| Formula | Case | Theory | Remark | Bader atomic charge on the reacting H centre at the saddle point [e] | Bader atomic charge on the reacting Al centre at the saddle point [e] |
|---|---|---|---|---|---|
| hydroxylated α-Al2O3 (0001) with a bridging OH density of 15.3 nm⁻² | reaction O-H* + O-Al(OiPr)2* → (O)2Al(OiPr)* + iPrOH (later ligand exchange; following O-H* + Al(OiPr)3 → O-Al(OiPr)2* + iPrOH; the grafted Al is bonded to one O and two OH of the surface), lateral cell size 1.37 nm² | r²SCAN+rVV10 | charges from the smooth valence density | 0.63 | 2.50 |